PBEsol predicts that MnFe4 [Fmmm] has a magnetic moment of 1.86 μ_B/atom. PBE predicts that V2CO [P4/mmm] (remark: not the ground state) has a calculated density of 5.883 g/cm^3, a ⟨dNN⟩ of 2.085 Å, a lattice constant a of 2.948 Å, a c-axis lattice parameter of 4.219 Å and an average O-site bond length (6 nearest neighbors) of 2.093 Å. r²SCAN predicts that Te3SeO12 [P4/m] has a calculated direct gap Eg,dir of 0.208 eV. MACE-MPA-0 (machine-learned potential) gives NiFeRu2 [C2/m] (-2.4% isotropic strain within the (001) plane) an energy relative to the unstrained structure of 16.67 meV per atom and a mean in-plane normal stress in the tension-positive convention of -9.123 GPa. PBE predicts that α-VNaO3 [C2/c] (biaxially strained by +2% in the (001) plane, cell otherwise fixed) has a ⟨dNN⟩ of 1.841 Å, a shortest Na–X distance (X in the first shell) of 2.403 Å and a longest Na–neighbour distance in the first coordination sphere of 2.760 Å. HSE06@PBE gives AgNO3 [R-3c] a calculated direct gap Eg,dir of 3.224 eV. LDA gives V3Ta3B8 [Cm] (-3.6% isotropic strain within the (001) plane) a density of states within about 0.4 eV of the Fermi energy of 0.357 states/eV per atom. PET-MAD-S 1.6+D3(BJ) (machine-learned potential) gives W2CdMgO8 [P2] (uniaxial strain ε = +1.2% along [001]) an energy relative to the unstrained structure of 1.002 meV per atom and a uniaxial normal stress (compression negative) of 2.260 GPa.